DFT results

Crystal, Space group, Theory, Energy relative to the composition-weighted average of BaCaZn and BaCaCd in their Cmcm forms [meV atom⁻¹]
Ba2Ca2ZnCd, "Pm, No. 6", DFT (r2SCAN), 6.460